Relaxed structures from a DFT study of SiO2 (P41212); α-cristobalite structure, in shear on (011) along [100]

They can include metastable forms, forms that only their symmetry keeps from distorting, and reference structures, such as a clean host or a free molecule. Many lattices were held, and may come from another functional.

The crystal (8 O and 4 Si atoms), relaxed in r2SCAN with its shear strain held at 1.4% and its other strains free:
12
Lattice="4.9697 0 0 0.0721 2.9047 4.0326 0.0263 -5.5994 4.0326" pbc="T T T"
O 1.186 -0.698 1.186
Si 1.524 0.879 1.22
O 1.344 1.4 2.736
Si 4.032 -3.63 3.814
O 3.717 -2.048 3.857
O 0.594 -3.892 4.25
Si 1.04 0.935 4.251
O 4.479 0.44 4.36
O 1.996 -0.276 4.725
O 3.081 -4.466 4.813
Si 3.527 -0.775 4.829
O 3.876 -1.239 6.334

The crystal (8 O and 4 Si atoms), relaxed in r2SCAN with its shear strain held at 3.5% and its other strains free:
12
Lattice="4.9649 0 0 0.1802 2.9014 4.0314 0.0659 -5.6025 4.0314" pbc="T T T"
O 1.19 -0.697 1.19
O 1.403 1.401 2.734
Si 4.089 -3.636 3.807
O 3.791 -2.051 3.86
O 0.657 -3.904 4.239
Si 1.131 0.935 4.255
O 4.565 0.444 4.365
O 2.088 -0.276 4.73
O 3.144 -4.481 4.804
Si 3.62 -0.776 4.833
Si 1.615 -4.727 5.247
O 4.004 -1.24 6.33

The crystal (8 O and 4 Si atoms), relaxed in r2SCAN with its shear strain held at 7% and its other strains free:
12
Lattice="4.941 0 0 0.3606 2.8918 4.024 0.1313 -5.604 4.024" pbc="T T T"
O 1.192 -0.694 1.196
O 1.501 1.404 2.727
Si 4.178 -3.646 3.789
O 3.898 -2.057 3.857
O 0.775 -3.913 4.21
Si 1.273 0.935 4.255
O 4.68 0.454 4.366
O 2.222 -0.284 4.739
O 3.256 -4.512 4.787
Si 3.757 -0.781 4.832
Si 1.724 -4.735 5.231
O 4.207 -1.246 6.312

The crystal (8 O and 4 Si atoms), relaxed in r2SCAN with its shear strain held at 10.5% and its other strains free:
12
Lattice="4.9071 0 0 0.5429 2.8735 4.0124 0.1933 -5.6099 4.0124" pbc="T T T"
O 1.189 -0.69 1.202
O 1.598 1.402 2.719
Si 4.259 -3.662 3.764
O 3.995 -2.071 3.847
O 0.896 -3.925 4.173
Si 1.411 0.928 4.253
O 4.781 0.46 4.364
O 2.344 -0.302 4.746
O 3.365 -4.554 4.763
Si 3.884 -0.794 4.828
Si 1.83 -4.75 5.211
O 4.403 -1.265 6.285

The crystal (8 O and 4 Si atoms), relaxed in r2SCAN with its shear strain held at 14% and its other strains free:
12
Lattice="4.8685 0 0 0.7258 2.8491 3.9963 0.2539 -5.624 3.9963" pbc="T T T"
O 1.186 -0.687 1.208
O 1.695 1.397 2.71
Si 4.335 -3.685 3.732
O 4.088 -2.093 3.833
O 1.017 -3.946 4.131
Si 1.548 0.915 4.246
O 4.876 0.459 4.36
O 3.471 -4.606 4.732
O 2.464 -0.328 4.748
Si 4.008 -0.817 4.819
Si 1.934 -4.775 5.185
O 4.594 -1.295 6.249

The crystal (8 O and 4 Si atoms), relaxed in r2SCAN with its shear strain held at 17.5% and its other strains free:
12
Lattice="4.8269 0 0 0.9107 2.8167 3.9753 0.3108 -5.6447 3.9753" pbc="T T T"
O 1.183 -0.683 1.215
O 1.791 1.389 2.698
Si 4.406 -3.718 3.693
O 4.175 -2.123 3.812
O 1.136 -3.975 4.083
Si 1.684 0.897 4.237
O 4.968 0.45 4.355
O 3.573 -4.668 4.693
O 2.583 -0.36 4.745
Si 4.13 -0.85 4.805
Si 2.035 -4.808 5.153
O 4.781 -1.34 6.204

The crystal (8 O and 4 Si atoms), relaxed in r2SCAN with its shear strain held at 21% and its other strains free:
12
Lattice="4.7888 0 0 1.0977 2.7745 3.9498 0.3636 -5.6763 3.9498" pbc="T T T"
O 1.183 -0.68 1.224
O 1.888 1.377 2.685
Si 4.473 -3.762 3.647
O 4.265 -2.164 3.782
O 1.246 -4.018 4.032
Si 1.825 0.869 4.225
O 5.07 0.426 4.351
O 3.668 -4.74 4.644
O 2.708 -0.401 4.735
Si 4.257 -0.896 4.783
Si 2.131 -4.854 5.116
O 4.969 -1.404 6.149

The crystal (8 O and 4 Si atoms), relaxed in r2SCAN with its shear strain held at 24.5% and its other strains free:
12
Lattice="4.7529 0 0 1.2864 2.7243 3.9175 0.4131 -5.7142 3.9175" pbc="T T T"
O 1.183 -0.677 1.235
O 1.987 1.363 2.672
Si 4.536 -3.814 3.591
O 4.352 -2.213 3.739
O 1.348 -4.069 3.976
Si 1.969 0.835 4.208
O 5.179 0.392 4.344
O 3.756 -4.819 4.584
O 2.839 -0.449 4.716
Si 4.389 -0.951 4.752
Si 2.223 -4.907 5.071
O 5.157 -1.485 6.079

The crystal (8 O and 4 Si atoms), relaxed in r2SCAN with its shear strain held at 28% and its other strains free:
12
Lattice="4.7209 0 0 1.4767 2.6688 3.8802 0.4594 -5.7565 3.8802" pbc="T T T"
O 1.185 -0.674 1.249
O 2.089 1.346 2.656
Si 4.597 -3.871 3.528
O 4.438 -2.267 3.688
O 1.444 -4.125 3.92
Si 2.117 0.797 4.189
O 5.297 0.35 4.335
O 3.838 -4.903 4.512
Si 4.527 -1.015 4.713
O 2.978 -0.5 4.691
Si 2.311 -4.965 5.023
O 5.35 -1.577 5.997

The crystal (8 O and 4 Si atoms), relaxed in r2SCAN with its shear strain held at 31.5% and its other strains free:
12
Lattice="4.6945 0 0 1.6656 2.6129 3.8407 0.5086 -5.8065 3.8407" pbc="T T T"
O 1.186 -0.67 1.261
O 2.194 1.325 2.639
Si 4.661 -3.934 3.464
O 4.527 -2.328 3.64
O 1.535 -4.189 3.864
Si 2.27 0.757 4.167
O 5.427 0.3 4.324
O 3.917 -4.994 4.432
Si 4.674 -1.082 4.671
O 3.127 -0.548 4.665
Si 2.4 -5.031 4.971
O 5.548 -1.672 5.911

The crystal (8 O and 4 Si atoms), relaxed in r2SCAN with its shear strain held at 35% and its other strains free:
12
Lattice="4.6707 0 0 1.8526 2.5607 3.8014 0.5614 -5.8655 3.8014" pbc="T T T"
O 1.186 -0.666 1.268
O 2.309 1.297 2.618
Si 4.723 -4.001 3.403
O 4.611 -2.394 3.608
O 1.622 -4.257 3.815
Si 2.427 0.716 4.142
O 3.994 -5.096 4.344
O 5.566 0.248 4.308
Si 4.825 -1.149 4.631
O 3.284 -0.592 4.639
Si 2.491 -5.106 4.918
O 5.751 -1.761 5.824

The crystal (8 O and 4 Si atoms), relaxed in r2SCAN with its shear strain held at 38.5% and its other strains free:
12
Lattice="4.6467 0 0 2.0373 2.5093 3.7625 0.6186 -5.934 3.7625" pbc="T T T"
O 1.184 -0.662 1.273
O 2.429 1.261 2.592
Si 4.784 -4.072 3.346
O 4.693 -2.468 3.586
O 1.708 -4.331 3.773
Si 2.588 0.672 4.114
O 4.068 -5.211 4.245
O 5.708 0.19 4.29
Si 4.979 -1.219 4.593
O 3.445 -0.635 4.614
Si 2.584 -5.194 4.865
O 5.956 -1.847 5.739

The crystal (8 O and 4 Si atoms), relaxed in r2SCAN with its shear strain held at 42% and its other strains free:
12
Lattice="4.6232 0 0 2.2191 2.4574 3.7233 0.6815 -6.0167 3.7233" pbc="T T T"
O 1.182 -0.662 1.277
O 2.553 1.213 2.562
Si 4.845 -4.15 3.292
O 4.779 -2.55 3.574
O 1.79 -4.42 3.736
O 4.138 -5.337 4.14
Si 2.751 0.623 4.082
O 5.856 0.125 4.27
Si 5.137 -1.295 4.555
O 3.612 -0.681 4.586
Si 2.679 -5.297 4.812
O 6.162 -1.934 5.655

The crystal (8 O and 4 Si atoms), relaxed in r2SCAN with its shear strain held at 45.5% and its other strains free:
12
Lattice="4.6001 0 0 2.401 2.4052 3.6836 0.744 -6.115 3.6836" pbc="T T T"
Si 2.028 0.695 1.073
O 1.179 -0.665 1.276
O 2.68 1.151 2.526
Si 4.901 -4.236 3.242
O 4.866 -2.642 3.572
O 1.867 -4.522 3.705
O 4.2 -5.472 4.026
Si 2.918 0.567 4.046
O 6.009 0.055 4.253
Si 5.3 -1.376 4.517
O 3.785 -0.733 4.552
O 6.367 -2.024 5.573

The crystal (8 O and 4 Si atoms), relaxed in r2SCAN with its shear strain held at 49% and its other strains free:
12
Lattice="4.5697 0 0 2.5867 2.3341 3.6461 0.7994 -6.2963 3.6461" pbc="T T T"
Si 2.053 0.647 1.052
O 1.181 -0.699 1.254
O 2.802 1.032 2.481
Si 4.938 -4.377 3.22
O 4.981 -2.79 3.593
O 1.924 -4.706 3.709
O 4.239 -5.684 3.891
Si 3.085 0.465 3.997
O 6.155 -0.04 4.266
Si 5.465 -1.496 4.482
O 3.953 -0.839 4.466
O 6.559 -2.137 5.518

The crystal (8 O and 4 Si atoms), relaxed in r2SCAN with its shear strain held at 47.25% and its other strains free:
12
Lattice="4.5866 0 0 2.493 2.3719 3.6661 0.7734 -6.2037 3.6661" pbc="T T T"
Si 2.041 0.671 1.063
O 1.182 -0.683 1.266
O 2.74 1.093 2.505
Si 4.922 -4.304 3.233
O 4.929 -2.714 3.582
O 1.896 -4.612 3.71
O 4.222 -5.579 3.959
Si 3.001 0.518 4.023
O 6.083 0.014 4.266
Si 5.384 -1.432 4.501
O 3.869 -0.785 4.504
O 6.462 -2.076 5.549

The crystal (8 O and 4 Si atoms), relaxed in r2SCAN with its shear strain held at 52.5% and its other strains free:
12
Lattice="4.518 0 0 2.7665 2.246 3.6074 0.866 -6.5791 3.6074" pbc="T T T"
Si 2.067 0.576 1.024
O 1.194 -0.77 1.204
O 2.894 0.867 2.431
Si 4.961 -4.584 3.224
O 5.141 -3.004 3.604
O 4.264 -5.972 3.739
O 1.97 -4.986 3.766
Si 3.244 0.311 3.933
O 4.11 -1.017 4.294
O 6.285 -0.178 4.314
Si 5.622 -1.665 4.448
O 6.717 -2.287 5.505

The crystal (8 O and 4 Si atoms), relaxed in r2SCAN with its shear strain held at 56% and its other strains free:
12
Lattice="4.1135 0 0 3.0056 1.9654 3.5612 0.8186 -7.5048 3.5612" pbc="T T T"
O 1.126 -0.937 0.753
Si 1.909 0.434 0.969
O 2.694 0.245 2.36
Si 4.607 -5.229 3.354
O 3.886 -6.72 3.476
O 5.195 -3.68 3.563
O 4.253 -1.581 3.734
Si 3.348 -0.234 3.751
O 5.865 -5.785 4.34
Si 5.613 -2.278 4.408
O 6.251 -0.763 4.654
O 6.585 -2.955 5.593

The crystal (8 O and 4 Si atoms), relaxed in r2SCAN with its shear strain held at 50.75% and its other strains free:
12
Lattice="4.5529 0 0 2.6763 2.297 3.6259 0.8334 -6.4017 3.6259" pbc="T T T"
Si 2.062 0.621 1.042
O 1.187 -0.723 1.241
O 2.844 0.968 2.464
Si 4.96 -4.455 3.209
O 5.063 -2.871 3.581
O 1.954 -4.816 3.713
O 4.262 -5.79 3.831
Si 3.164 0.406 3.973
O 6.227 -0.089 4.3
O 4.036 -0.908 4.388
Si 5.548 -1.562 4.462
O 6.651 -2.206 5.494

The crystal (8 O and 4 Si atoms), relaxed in PBEsol with its shear strain held at 1.4% and its other strains free:
12
Lattice="5.0237 0 0 0.073 2.9288 4.0818 0.0264 -5.6896 4.0818" pbc="T T T"
O 1.206 -0.715 1.156
Si 1.518 0.874 1.217
O 1.35 1.367 2.752
Si 4.054 -3.68 3.879
O 3.765 -2.086 3.948
O 0.562 -3.974 4.321
Si 1.073 0.919 4.284
O 4.566 0.407 4.42
O 2.056 -0.274 4.775
O 3.076 -4.529 4.853
Si 3.588 -0.79 4.906
O 3.911 -1.239 6.43

The crystal (8 O and 4 Si atoms), relaxed in PBEsol with its shear strain held at 3.5% and its other strains free:
12
Lattice="5.0192 0 0 0.1822 2.9251 4.0808 0.0665 -5.6938 4.0808" pbc="T T T"
O 1.211 -0.715 1.16
O 1.41 1.368 2.75
Si 4.111 -3.687 3.873
O 3.84 -2.09 3.951
O 0.626 -3.986 4.311
Si 1.166 0.918 4.288
O 4.654 0.409 4.425
O 3.14 -4.545 4.844
O 2.15 -0.275 4.78
Si 3.682 -0.792 4.909
Si 1.609 -4.824 5.293
O 4.04 -1.241 6.426

The crystal (8 O and 4 Si atoms), relaxed in PBEsol with its shear strain held at 7% and its other strains free:
12
Lattice="4.9923 0 0 0.3643 2.9155 4.0726 0.1331 -5.6904 4.0726" pbc="T T T"
O 1.21 -0.711 1.166
O 1.51 1.373 2.743
Si 4.201 -3.693 3.854
O 3.945 -2.094 3.946
O 0.75 -3.987 4.279
Si 1.307 0.919 4.287
O 4.764 0.424 4.422
O 3.256 -4.574 4.828
O 2.28 -0.283 4.79
Si 3.817 -0.795 4.908
Si 1.721 -4.826 5.277
O 4.245 -1.246 6.406

The crystal (8 O and 4 Si atoms), relaxed in PBEsol with its shear strain held at 10.5% and its other strains free:
12
Lattice="4.9546 0 0 0.5475 2.8972 4.0591 0.1977 -5.6956 4.0591" pbc="T T T"
O 1.204 -0.708 1.175
O 1.608 1.373 2.735
Si 4.284 -3.708 3.827
O 4.04 -2.109 3.935
O 0.877 -3.997 4.24
Si 1.444 0.912 4.283
O 4.857 0.432 4.413
O 3.37 -4.619 4.804
O 2.398 -0.303 4.795
Si 3.941 -0.809 4.9
Si 1.831 -4.84 5.256
O 4.443 -1.263 6.376

The crystal (8 O and 4 Si atoms), relaxed in PBEsol with its shear strain held at 14% and its other strains free:
12
Lattice="4.9091 0 0 0.7326 2.8736 4.0416 0.2585 -5.7041 4.0416" pbc="T T T"
O 1.197 -0.703 1.183
Si 1.679 0.844 1.187
O 1.707 1.371 2.725
Si 4.359 -3.728 3.794
O 4.126 -2.128 3.92
O 1.006 -4.009 4.194
Si 1.577 0.903 4.275
O 4.94 0.438 4.403
O 3.48 -4.672 4.772
O 2.509 -0.33 4.799
Si 4.058 -0.829 4.889
O 4.634 -1.288 6.337

The crystal (8 O and 4 Si atoms), relaxed in PBEsol with its shear strain held at 17.5% and its other strains free:
12
Lattice="4.8608 0 0 0.9185 2.8417 4.019 0.3177 -5.7199 4.019" pbc="T T T"
O 1.19 -0.699 1.192
Si 1.724 0.832 1.176
O 1.806 1.365 2.712
Si 4.429 -3.757 3.753
O 4.208 -2.155 3.897
O 1.132 -4.03 4.142
Si 1.711 0.886 4.264
O 5.021 0.434 4.392
O 3.586 -4.735 4.731
O 2.62 -0.363 4.797
Si 4.174 -0.858 4.873
O 4.822 -1.329 6.288

The crystal (8 O and 4 Si atoms), relaxed in PBEsol with its shear strain held at 21% and its other strains free:
12
Lattice="4.8153 0 0 1.1068 2.8001 3.99 0.3724 -5.7438 3.99" pbc="T T T"
O 1.185 -0.694 1.204
Si 1.77 0.818 1.164
O 1.905 1.357 2.698
Si 4.495 -3.796 3.703
O 4.291 -2.193 3.863
O 1.25 -4.064 4.084
Si 1.848 0.862 4.249
O 5.11 0.418 4.381
O 3.686 -4.805 4.679
Si 4.294 -0.9 4.847
O 2.737 -0.404 4.786
O 5.008 -1.389 6.227
